crystal  space group  case  theory  remark  result
reaction Ti(N(CH3)2)2Cl* + Al(CH3)2Cl2* → Ti(N(CH3)2)2(CH3)Cl* + Al(CH3)Cl2* on Al-terminated γ-TiAl(110)  -  -  harmonic transition-state theory on rev-vdW-DF2  this method missed its lab check on barriers; the program warned about an electronic state; close to its periodic image, so may depend on the cell's size; only an estimate, as no saddle converged  log10 k_fwd (s⁻¹ per site, unit coverages) at 200 °C -1.7; log10 k_fwd (s⁻¹ per site, unit coverages) at 300 °C 0.3; log10 k_fwd (s⁻¹ per site, unit coverages) at 400 °C 1.7; log10 of the reverse rate constant in s⁻¹ at 300 °C, per site at unit coverages 1.3
SiO₂(101) (α-cristobalite, 4.9 single silanols/nm²)  -  band of the antisymmetric deformation of CH3 bonded to N (4 modes per cell) at the reacting site after the step O-H* + SiMe2(NMe2)2 → O-SiMe2(NMe2)* + HNMe2, 1.6 nm² per periodic cell  r²SCAN+rVV10  such values missed their lab check in r2SCAN+rVV10; the product may have lower forms  harmonic vibrational frequency (intensity-weighted average) 1496 cm-1; harmonic vibrational frequency upon H-to-D isotopic substitution 1074 cm-1
an interstitial O2 molecule in amorphous InGaZnO4 of low density (4.75 g/cm³)  -  at a site beside a void where it rests at charge 0 as a triplet O2 molecule, with O bonded to no metal, and O bonded to Zn at 2.45 Å  hybrid DFT (HSE06)  a learned potential made the glass; not checked against measurements, and a related check on crystals missed; one site in one model; includes a lasting rearrangement of the glass  (0/2-) transition level below the conduction band 0.28 eV; (0/1-) acceptor level below the conduction band 0.59 eV; (1-/2-) double acceptor level below the conduction band -0.03 eV
gas-phase reaction ZnCl(NEtMe) → ZnHCl + MeN=CHMe  -  -  r²SCAN-D4//PBE0-D3(BJ)  not checked against measurements  Δ‡H at 298 K (one step) 160.4 kJ mol⁻¹
bare cobalt(0001)  -  reaction EtOH → C2H5O* + H* (by C-H scission; EtOH = ethanol), 0.84 nm² periodic slab, gas held at 10 Pa  transition-state theory on optB88-vdW//r²SCAN+rVV10  r2SCAN+rVV10 missed its lab check on sticking probabilities; assumes that the H is carried off  log10(net TOF / s⁻¹) at 150 °C, without competing reactions -2.0; log10(net TOF / s⁻¹) at 250 °C, without competing reactions -1.6; log10(net TOF / s⁻¹) at 350 °C, without competing reactions -1.4; log10(net TOF / s⁻¹) at 450 °C, without competing reactions -1.1
the aqueous cleavage of the Ga-P bond of Ga(OH)2(H2O)-PH2 (a cluster model of GaP) by water  -  3 further explicit waters, in pure water, hydrolysis  LC-ωPBE-D3(BJ)/SMD//B3LYP-D4  this method missed its lab check; the change with temperature is unreliable; the metal has fewer neighbors than in many solids, so may react far more easily than its film; the metal may hold too few waters; ωB97M-V's barriers on metals are below measured ones  log10 of the pseudo-first-order Eyring rate constant per bond in s⁻¹ at 80 °C in pure water 3.7; log10 of the pseudo-first-order Eyring rate constant per bond in s⁻¹ at 160 °C in pure water 3.7
freestanding Hf₀.₅Zr₀.₅O₂ membrane with (001) faces and 4 cation layers, derived from the tetragonal P42/nmc polymorph  -  indexed on a 3.6 × 3.6 × 5.2 Å cell, Hf and Zr in alternate planes, in-plane lattice relaxed, with areas as cut, bare  r²SCAN+rVV10  not checked against measurements; the film left that phase as it relaxed, and what it became depends on the search; the k-mesh can miss a band edge  VBM depth below the mean vacuum level of the two faces 8.47 eV; mean electron affinity of the two faces 3.88 eV; theoretical energy gap (counting any surface states) 4.6 eV
LiAl  Fd-3m  Li on Al's site paired with one Al vacancy  RPBE  not checked against measurements; its lowest form is Li vacancy plus 2 × Li on Al's site  complex binding energy (Li vacancy and 2 × Li on Al's site, > 0 is attractive) -0.31 eV
gaseous Ta(NtBu)Br  -  name: bromo(tert-butylimido)tantalum  r²SCAN-D4//ωB97X-D3(BJ)  not checked against measurements; a ground state's spin is unsure  vertical ionization potential 6.97 eV; IP_ad 6.74 eV; EA (vertical) 1.34 eV; adiabatic electron affinity 1.62 eV
Sc₂RuIn  P4/mmm, No. 123  after r2SCAN structural relaxation  LAK  -  ρλ along the a axis at constant λ 24.1 ×10⁻¹⁶ Ω m²; product of bulk resistivity and electron mean free path for current along c, with constant mean free path 12.9 ×10⁻¹⁶ Ω m²; product of bulk resistivity and electron mean free path ρ_0λ (constant λ, conductivity averaged over directions) 18.7 ×10⁻¹⁶ Ω m²
CH₃OH* + O* -> CH₃O* + OH* on W (110)  -  -  harmonic transition-state theory on rev-vdW-DF2  this method missed its lab check on barriers; a lower minimum lies just before the saddle  log10 k_fwd (s⁻¹ per site, unit coverages) at 200 °C 10.1; log10 k_fwd (s⁻¹ per site, unit coverages) at 300 °C 10.5; log10 k_fwd (s⁻¹ per site, unit coverages) at 400 °C 10.7
gaseous Ti(NMe2)  -  name: (dimethylamido)titanium  r²SCAN-D4//ωB97X-D3(BJ)  not checked against measurements; a ground state's spin is unsure; an electronic state is unsure  vertical ionization potential 6.06 eV
amorphous InGaZnO_x (In/Ga/Zn molar ratio 2/2/1)  -  In atom (bonded to 5 O at 2.03 to 2.19 Å), non-defective cell, melt-quench realization 5  DFT (r2SCAN)  such values missed their lab check, which had only other elements; a learned potential made the glass  C_Q(¹¹⁵In) -225 MHz; EFG tensor asymmetry 0.57
elementary step COH* → CO* + H* on the Si-terminated (011) surface of MnP-type RhSi (axes b < a < c)  -  -  harmonic transition-state theory on optB88-vdW//rev-vdW-DF2  the same calculation in rev-vdW-DF2 missed its lab check on barriers  log10(k_f/s⁻¹) at 200 °C 10.7; log10(k_f/s⁻¹) at 300 °C 11.1; log10(k_f/s⁻¹) at 400 °C 11.3; log10 of the reverse rate constant in s⁻¹ at 300 °C, per site at unit coverages -3.1
gaseous Ir(Me-amd)  -  name: (N,N'-dimethylacetamidinato)iridium  ωB97M-V without VV10//ωB97X-D3(BJ)  not checked against measurements  isotropic static electronic polarizability 17.6 Å3
reaction SiN(C(CH3)(NCH3))(CH3)* → Me-amd* + Si* on Si-terminated CoSi2(111)  -  Me-amd: N,N'-dimethylacetamidinate  harmonic transition-state theory on RPBE//rev-vdW-DF2  -  log10(k_f/s⁻¹) at 200 °C -4.9; log10(k_f/s⁻¹) at 300 °C -1.5; log10(k_f/s⁻¹) at 400 °C 0.8; log10 of the reverse rate constant in s⁻¹ at 300 °C, per site at unit coverages 4.8
an isolated pair of neutral B and Au atoms  -  lowest electronic state found, relative to the separate atoms  scalar-relativistic CCSD(T)  not checked against measurements  interaction energy at a separation of 1.1 Å 24.26 eV; interaction energy at a separation of 1.2 Å 13.23 eV; interaction energy at a separation of 1.3 Å 6.335 eV; interaction energy at a separation of 1.4 Å 1.998 eV; interaction energy at a separation of 1.5 Å -0.694 eV; interaction energy at a separation of 1.6 Å -2.309 eV
a-Al₂O₃ (7.2 OH/nm²)  -  bis(ethylcyclopentadienyl)ruthenium adsorbed on a full inhibitor layer of (dimethylamino)trimethylsilane (bound by SiMe3(NMe2) + H* → SiC3H9* + C2H7N; 2.7 per nm²), less one molecule per cell,, in-plane cell area 1.11 nm²  HSE06-D3(BJ)//r²SCAN+rVV10  not checked against measurements; one patch of a glass that a learned potential made; the slab has a lower form  molecular E_ads, negative for exothermic adsorption -1.05 eV
SiI⁻ formation by electron attachment to gas-phase SiOI with loss of a neutral oxygen atom  -  -  PBE0-D3(BJ)//ωB97X-D3(BJ)  not checked against measurements  thermochemical threshold at 0 K 3.94 eV
OsAl  Pm-3m  Al on Os's site  RPBE + dilute-defect thermodynamics with r²SCAN vibrations  not checked against measurements; uses lower magnetic states in which it wasn't relaxed  log10 of the equilibrium defect site fraction (per lattice site) at 400 °C, on-stoichiometry -6.6; log10 of the equilibrium defect concentration per lattice site at 400 °C with 0.2 at.% excess Al -2.7; log10 of the equilibrium defect concentration per lattice site at 400 °C with 0.2 at.% excess Os -10.6
structurally amorphous TaN  -  simulated melt quench, clamped nuclei  LDA + Kubo-Greenwood on PBEsol geometries  the same calculation in r2SCAN missed its lab check on glasses; the true value may be far higher, owing to localization; a learned potential made the glass  resistivity at 0 K 278 uOhm cm
first intermediate in the aqueous cleavage of the B-O bond of B(OH)2-OPO(OH)2 (a cluster model of borophosphosilicate glass) by water  -  3 further explicit waters, in pure water, associative path; at this point: adduct  B3LYP-D4/C-PCM  -  B–O(leaving group) distance 1.481 Å
amorphous In-Zn oxide (In:Zn = 1:2)  -  In atom (bonded to 5 O; 3.31 Å from the defect) at interstitial H (charge +1; as a hydroxyl; nearest metals Zn at 2.5 Å, Zn at 2.5 Å, In at 2.7 Å, In at 2.9 Å and Zn at 3.1 Å)  LAK on r²SCAN geometries  such values missed their lab check, which had only other elements; a learned potential made the glass; includes a lasting rearrangement of the glass  C_Q(¹¹⁵In) -197 MHz
reaction Al(CH₃)₂Cl(g) + SiH₃N(CH₃)₂(g) → Al(N(CH₃)₂)(CH₃)₂(g) + SiH₃Cl(g) (ligand exchange)  -  -  collision-limit rate theory on r²SCAN-D4//ωB97X-D3(BJ)  not checked against measurements; no saddle was found, and the real rate may be far lower  log10 of the upper-bound bimolecular rate constant in cm³/(molecule·s) at 100 °C (high-pressure limit) -15.3; log10 of the upper-bound bimolecular rate constant in cm³/(molecule·s) at 200 °C (high-pressure limit) -14.3; log10 of the upper-bound bimolecular rate constant in cm³/(molecule·s) at 300 °C (high-pressure limit) -13.6; log10 of the upper-bound bimolecular rate constant in cm³/(molecule·s) at 400 °C (high-pressure limit) -13.2
FeSi-type ZrSb  -  after r2SCAN structural relaxation  hybrid DFT (HSE06)  -  ballistic conductance per unit area across the (001) plane 0.399 ×10¹⁵ S/m²; ballistic conductance per unit area across the (110) plane 0.389 ×10¹⁵ S/m²; ballistic conductance per unit area across the (111) plane 0.403 ×10¹⁵ S/m²
O + Sn system (two neutral atoms in free space)  -  lowest electronic state found, positive when Sn carries the partial positive charge  scalar-relativistic r²SCAN  -  dipole moment at a separation of 0.5 Å -1.82 D; dipole moment at a separation of 0.6 Å -1.01 D; dipole moment at a separation of 0.7 Å -1.45 D; dipole moment at a separation of 0.8 Å -1.73 D; dipole moment at a separation of 0.9 Å -1.67 D; dipole moment at a separation of 1 Å -2.35 D
Mo thermal ALD on Mo(321) with MoO₂Br₂ as the precursor and SiH₄ as the co-reactant  -  doses: 10 Pa for 2 s then 100 Pa for 10 s, with 5 s purges  a mean-field microkinetic model on optB88-vdW//rev-vdW-DF2 (worse than guessing on published processes)  this model missed its lab check; every site acts as a step edge in the model; some by-products' volatility is assumed; saturation is unsure, as dense layers rebuild the surface; no growth of Mo, with solid SiO2 favoured; that may be false, as this functional puts deposition too far uphill; not yet steady  net Mo deposition per ALD cycle at 200 °C 0.00 atoms/nm²
H₂S on the fully Ge–H terminated Ge(111) surface  -  intact molecule, surface coverage 0.80 nm^-2  r²SCAN+rVV10  -  energy cost of deforming the surface to its adsorbed geometry 0.00 eV; deformation energy of the adsorbate 0.00 eV; interaction energy of adsorbate and substrate frozen in their adsorbed geometries -0.12 eV; nonlocal dispersion contribution to the adsorption energy -0.09 eV; adsorption-induced change in zero-point energy 0.02 eV; highest harmonic vibrational frequency of the adsorbate 2694 cm-1
Sc-doped wurtzite AlN with Sc on 50% of cation sites  -  unstressed, one Al₂₄Sc₂₄N₄₈ SQS, uniform polarity inversion across the flat-layer hexagonal state  r²SCAN+rVV10  not checked against measurements  polarization reversal barrier 17.1 meV per formula unit; E_reversed − E_initial (dopants fixed in place) 2.0 meV per formula unit
ruthenium aluminide (RuAl)  Pm3̄m, No. 221  freestanding [100]-oriented nanowire, 0.48 nm in diameter,, 4 atoms per unit cell, composition Al₂Ru₂  PBEsol + non-self-consistent spin-orbit coupling on rescaled r²SCAN geometries  -  density of states at the Fermi level 0.829 states/(eV atom)
gallium antimonide (GaSb)  F4̄3m, No. 216  substitutional Si on the Sb sublattice at an anti-phase boundary on (110), q = -1  HSE06 on r²SCAN geometries (VASP)  not checked against measurements  segregation energy at the site closest to the fault plane (negative = bound) -0.123 eV
amorphous In-Ga oxide (In:Ga = 3:1)  -  O atom (bonded to 3 In; 2.55 Å from the defect) at an O vacancy holding one H (charge -1; as H on metal; the missing O was bonded to 4 In; nearest metals Ga at 1.6 Å, In at 2.2 Å, In at 2.3 Å, In at 2.6 Å and In at 3.7 Å)  DFT (r2SCAN)  such values missed their lab check; a learned potential made the glass; it may ionize in a larger cell; metals trap two of the electrons, and in HSE06 such forms are almost never as stable as charge +1  nuclear quadrupole coupling constant C_Q of ¹⁷O 4.82 MHz; EFG tensor asymmetry 0.81